First-principles data

PET-MAD-S 1.6 (machine-learned potential) run on copper zirconium sulfide (Cu2ZrS3) (C2/m), (0 0 1) surface, 19.2 Å film finished: surface energy = 0.4 J/m²
PET-MAD-S 1.6 (machine-learned potential) run on potassium lithium copper bromide (KLiCu2Br4) (I222), (0 0 1) surface, 4.2 Å film finished: surface energy = 0.1 J/m²
PET-OMat-S (machine-learned potential) run on Zn2SnSiAs4 (I-42m), (100) surface, 5.7 Å film finished: surface energy = 0.6 J/m²
PBEsol run on In5NP3As (Cm), (010) surface, 8.1 Å film finished: surface energy = 0.6 J/m²
HSE06 run on Hf4NiGe4 (C2/m), (110) surface, 13.8 Å film (remark: doubtful: it includes the strain energy of another functional's geometry) finished: surface energy = 2.2 J/m²
PET-OMat-S (machine-learned potential) run on tantalum tungsten molybdenum phosphide (TaWMo2P4) (P3m1), (11-20) surface, 8.1 Å film finished: surface energy = 2.3 J/m²
MACE-MPA-0 (machine-learned potential) run on Sc2RhPd (P4/mmm), (110) surface, 9.0 Å film finished: surface energy = 1.2 J/m²
r2SCAN run on Ta3As (I-4), (110) surface, 14.5 Å film finished: surface energy = 1.9 J/m²